At the DFT (r2SCAN) level, CuFeF₆ [P2₁/m, #11] shows an atomic volume of 12.3 Å³ per atom.